According to r2SCAN+rVV10, a freestanding (210)-oriented antipolar Pbca HfO<sub>2</sub> thin film with a thickness of 12 cation layers (indices based on a 10.0 × 5.2 × 5.0 Å unit cell, bare surfaces) (remark: not checked against measurements) has a surface stress component parallel to the 5.04 Å lattice vector (positive = tensile) of -2.85 N/m, a surface stress σ<sub>s</sub> perpendicular to the 5.04 Å cell vector (negative if compressive) of 0.82 N/m and an absolute off-diagonal component of the surface stress tensor, with one axis along the 5.04 Å cell edge of 0.00 N/m.
At the r2SCAN+rVV10 level, a freestanding Hf<sub>0.5</sub>Zr<sub>0.5</sub>O<sub>2</sub> membrane with (100) faces and 6 cation layers, derived from the polar oIII polymorph (Pca2_1) (polar axis c, Hf and Zr in alternate planes, with 1 × (3 O replaced by 2 N) on each face per 26 Å² cell) (remark: not checked against measurements) shows a surface stress component parallel to the 5.04 Å lattice vector (positive = tensile) of -3.43 N/m, a surface stress σ<sub>s</sub> perpendicular to the 5.04 Å cell vector (negative if compressive) of -2.55 N/m and an absolute off-diagonal component of the surface stress tensor, with one axis along the 5.04 Å cell edge of 4.25 N/m.